Computed values

- orthorhombic Au$_2$Al (Pnma), (001) facet, 4.4 Å film: HSE06 (remark: doubtful: it includes the strain energy of another functional's geometry) surface energy σ 1.1 J/m^2
- monoclinic Ca$_3$Ag$_2$Ge$_4$ (C2/m), Sb$_{Ge}$ (3-fold site), 1 in 12: PET-OMat-S (machine-learned potential) ΔE$_{sub}$ -0.1 eV
- CaCr2Se4 (P2/m): HSE06 calculated largest eigenvalue gap in the neighborhood of the Fermi level 1.012 eV, calculated ε(lowest unoccupied) − ε(highest occupied) 1.012 eV, maximum site-projected spin moment 3.184 Bohr magnetons
- hexagonal Mg$_{14}$MnBi (P$\bar{6}$m2), neutral V$_{Mg}$ (next to 2 Bi and 10 Mg), 32-atom cell: r2SCAN average displacement of first-nearest-neighbor atoms away from the defect site -0.030 Å, max. displacement of host atoms 0.083 Å
- BaAuO2 (R-3m), (11-20) surface, 10.4 Å film: WC mean density of states in a window of roughly ±0.2 eV centred on E$_F$ 1.544 states/eV per atom
- trigonal MgScIr$_2$Ga$_2$ (P$\bar{3}$m1): PBEsol c$_{33}$ 134.8 GPa, c$_{44}$ 67.01 GPa, Poisson's ratio (Voigt–Reuss–Hill average) 0.290, aggregate compressional wave velocity V$_P$ 4.486 km/s, transverse wave speed c$_T$ in a polycrystalline solid 2.440 km/s, Debye characteristic temperature from elastic data 325.6 K
- tetragonal V$_5$Sb$_4$ (I4/m): PBEsol enthalpy of formation -0.2 eV/atom
- tetragonal RuNi$_4$Al$_5$ (P4/mmm), (110) facet, 6.2 Å film: GAM (remark: doubtful: it includes the strain energy of another functional's geometry) surface energy σ 2.3 J/m^2
- SrAu2SnSe2S2 (C2): HSE06 calculated electronic band gap 1.5 eV
- orthorhombic stannous oxide (Pca2$_1$): rVV10 hole effective mass (harmonic mean over directions) 1.186 m₀
- Ba2AgZn3Sn4 (P-4m2), neutral Sn interstitial, 30-atom cell, from the pure elements: SevenNet-0 (machine-learned potential) formation energy E$_f$ 1.1 eV
- In3As2Sb (P-3m1), neutral As-on-In antisite (next to 6 As), 24-atom cell, from the pure elements: r2SCAN (remark: doubtful: it includes the strain energy of another functional's geometry) formation energy E$_f$ 0.8 eV
- monoclinic BaSbAs$_2$ (C2/m), Bi$_{Sb}$, 1 in 8: rev-vdW-DF2 mean density of states in a window of roughly ±0.4 eV centred on E$_F$ 0.161 states/eV per atom
- tetragonal YbNi$_2$P$_2$ (I4/mmm), (100) facet, 5.8 Å film: r2SCAN+rVV10 work function Φ 4.1 eV
- monoclinic AsS$_2$ (C2), atomically thin sheet, 3 layers: HSE06+D3 nearest-neighbor distance averaged over all atoms 2.173 Å, distance between the outermost atomic planes 12.82 Å, mean interlayer spacing ⟨d⟩ 5.057 Å
- MgLaAu₂Zn₂ (C2/m): HSE06 calculated electronic band gap 0.0 eV
- cubic tin (Pa$\bar{3}$), (110) facet, 8.5 Å film: PBEsol (remark: doubtful: the cells may differ in a second way, such as a distortion that only some of them made, so their differences needn't come from the stated change) work function Φ 4.1 eV [lab value: Sn (hexagonal): work function 4.38 eV (photoelectric effect)]
- hexagonal Co$_2$Sn$_3$ (P6$_3$/mmc): PBEsol+DMFT largest persistent d-electron local moment in the paramagnet 0.196 Bohr magnetons, max. d-shell μ$_{inst}$ 1.376 Bohr magnetons, m*/m$_{band}$ 1.433
- monoclinic YScIn$_2$N$_4$ (P2/m): DD-r2SCANH calculated largest eigenvalue gap in the neighborhood of the Fermi level 3.110 eV, calculated ε(lowest unoccupied) − ε(highest occupied) 3.110 eV
- tetragonal Y$_4$Rh$_3$Pt (P4/mmm), neutral V$_{Rh}$ (site 1 of 3), 32-atom cell, from the pure elements: r2SCAN formation energy E$_f$ 1.7 eV
- monoclinic ordered InP$_{0.5}$As$_{0.25}$Sb$_{0.25}$ (Cm), Ge$_{As}$ (site 2 of 2), 1 in 6: r2SCAN cell length a 7.460 Å, cell parameter along the b axis 4.311 Å, lattice constant c 28.59 Å, mean distance between the dopant and its 4 nearest neighbours 2.594 Å, relative variation of the volume per atom -0.198 %
- trigonal Ni$_6$Cu$_3$Sn$_2$Sb (P$\bar{3}$m1), Pd$_{Ni}$ (next to 4 Cu, 1 Sb and 3 Sn), 1 in 24: SevenNet-l3i5 (machine-learned potential) ΔE$_{sub}$ -0.3 eV
- tetragonal BeHgPb$_2$S$_4$ (P$\bar{4}$2m): PBEsol (remark: doubtful: the gap is so narrow that the bands may be inverted) effective mass of electrons 0.44 m₀
- hexagonal ZrMoN$_2$ (P$\bar{6}$m2), S$_{N}$ (next to 3 Mo and 2 Zr), 1 in 16: r2SCAN mean density of states in a window of roughly ±0.4 eV centred on E$_F$ 0.433 states/eV per atom